First-principles data

## orthorhombic AlGa3As4 in #38
PBEsol results
lattice constant a: 4.025 Å
lattice constant b: 8.047 Å
lattice constant c: 11.37 Å